At the r²SCAN+rVV10 level, C₆H₆BrCdNO₃ (space group No. 2) shows a hull distance of 164 meV atom⁻¹, an E_coh of 4.76 eV per atom and a D_calc of 2.60 g/cm3. According to r2SCAN, La₄AuIn₁₂ (space group No. 229) has an electronic DOS at the Fermi energy of 0.43 per eV per atom. At the r²SCAN+U level, ErCrO4 (space group I41/a) (remark: 4f levels left out; 4f moments left out) shows a ∂Eg/∂p of -2.3 meV/GPa, a theoretical band-gap deformation potential dE_g/d ln V of 0.38 eV, a theoretical volume deformation potential of the minimum direct band gap of 0.33 eV, a d ln M/d ln V of 0.32 and a bulk modulus B of 165 GPa. At the r²SCAN+rVV10 level, CoAt₂ (space group No. 122) shows a me* (DOS) of 12 m_0, a Nc at 300 K of 1.1e+21 cm⁻³, a separation between the lowest conduction band and the next one of the same spin of 0.00 eV, a hole effective mass mh* of 2.3 m_0, a m*_DOS,h of 3.9 m_0 and a hole effective density of states (Nv) at 300 K of 1.9e+20 cm⁻³. According to r2SCAN, Li₆AlSb₃ (space group No. 11) has an E_form of -0.58 eV per atom. According to r²SCAN+rVV10 shifted to the HSE06 gap, HAs₂PO₆ (space group No. 14) has a refractive index along the b axis at 589 nm of 1.79, a refractive index at 589 nm at 7° to the c axis of 1.80 and a refractive index at 589 nm nearly normal to the bc plane of 1.83. At the r2SCAN level, Th11Ru12C18 (space group I-43m) shows a density of states at the Fermi energy including spin-orbit interaction of 0.34 per eV per atom. According to r²SCAN+U+rVV10, CsGeVCl₆ (space group No. 149) has a hole effective density of states (Nv) at 300 K of 2.6e+20 cm⁻³, an energy separation to the next valence band of the same spin of 0.58 eV and an absolute VBM↑–VBM↓ separation of 0.51 eV. At the r2SCAN level, Y₂Ni (space group No. 12) shows a mean Bader charge on yttrium atoms of 1.01 e and a mean Bader charge on nickel atoms of -2.02 e. At the r²SCAN shifted to the HSE06 gap level, RbTa₃O₆(SeO₃)₂ (space group No. 164) shows a long-wavelength refractive index of 1.95, an electronic contribution to the dielectric constant of 3.80, a n(589 nm) of 2.00, a long-wavelength refractive-index anisotropy of 0.174, a birefringence at a wavelength of 589 nm of 0.196 and a constringence of 27. At the r2SCAN level, Gd2UO6 (space group Immm) shows a me* (DOS) of 11 m_0, a Nc at 300 K of 8.7e+20 cm⁻³, a separation between the lowest conduction band and the next one of the same spin of 0.39 eV, a hole effective mass mh* of 1.9 m_0, a m*_DOS,h of 3.1 m_0 and a hole effective density of states (Nv) at 300 K of 1.4e+20 cm⁻³. According to r2SCAN, TaGe2 (space group I4/mmm) has an unscreened Drude plasma energy of 5.83 eV, an unscreened plasma energy (minimum over polarisation directions) of 4.85 eV, a lowest plasmon energy of 19.57 eV, a total solar absorptance of an opaque surface of 42 %, a luminous transmittance of a 10 nm thick film of 17 % and a spectral width of the indefinite-permittivity range of 0.00 eV. According to r2SCAN, Hf₄GeSb₇ (space group No. 6) has an E_form of -0.48 eV per atom. According to r2SCAN, Ta2O5 (space group Pmmn) has a me* (DOS) of 0.96 m_0, a Nc at 300 K of 2.3e+19 cm⁻³, a gap to the next-higher conduction band of 0.00 eV, a hole effective mass mh* of 2.4 m_0, a m*_DOS,h of 4.9 m_0 and a hole effective density of states (Nv) at 300 K of 2.7e+20 cm⁻³. At the r2SCAN level, Ca₃NiAl₃Sn₂ (space group No. 189) shows an average Bader volume of Ca of 14.0 Å³, an average Bader volume of Ni of 24.6 Å³, an average Bader volume of Al of 18.8 Å³ and an average Bader volume of Sn of 38.5 Å³. At the r2SCAN level, U₂Mo₃Ge₄ (space group No. 14) shows an electronic DOS at the Fermi energy of 0.72 per eV per atom. According to r2SCAN, CeAcSbO₂ (space group No. 107) has a density of states at the Fermi energy including spin-orbit interaction of 0.47 per eV per atom. According to r2SCAN, Ca₄MgGa₃ (space group No. 123) has an optical reflectivity R at 450 nm of 63 %, an optical reflectivity R at 550 nm of 57 %, an optical reflectivity R at 633 nm of 57 % and an optical reflectivity R at 650 nm of 58 %. According to r²SCAN+rVV10, C18H10N2O (space group P-1) has a hole effective mass at 6° from the b axis of 1.2 m_0, a hole band mass in a direction inclined at 6° to [100] of 3.1 m_0 and a mh at 7° to the (001) plane normal of 10 m_0. At the r2SCAN level, ZrTi₄Zn (space group No. 123) shows an ε′(633 nm) of -5.3 and an imaginary part of the dielectric function at 633 nm of 23. According to r²SCAN+rVV10, SrAg₂SnSe₂S₂ (space group No. 5) has a C11 of 65.1 GPa, a C12 of 35.1 GPa, a C13 of 38.2 GPa, a C22 of 50.9 GPa, a C23 of 36.8 GPa and a C33 of 76.6 GPa. According to r2SCAN, Fe₄AlGe (space group No. 26) has a minimum Fe–Al interatomic distance of 2.42 angstrom, a minimum Fe–Ge interatomic distance of 2.44 angstrom and a distance between nearest iron atoms of 2.48 angstrom. According to r2SCAN, Na₄ZnTeO₆ (space group No. 5) has a minimum Te–O interatomic distance of 1.95 angstrom, a minimum Zn–O interatomic distance of 2.14 angstrom and a minimum Na–O interatomic distance of 2.27 angstrom. According to r²SCAN+rVV10, Eu₄OI₆ (space group No. 186) has an average Bader volume of Eu of 21.3 Å³, an average Bader volume of O of 15.9 Å³ and an average Bader volume of I of 44.3 Å³.